Calculated properties

| crystal | space group | method | volume [Å³/atom] |
|---|---|---|---|
| K2PdH3 | P4/mmm, #123 | r²SCAN+rVV10 | 20.9 |
| K2LuScS4 | P2/m | HSE06 | 24.0 |
| K3AlF6 | Fm-3m, #225 | r²SCAN+rVV10 | 15.3 |
| BaIn2W2O8 | R-3m, #166 | r2SCAN | 20.2 |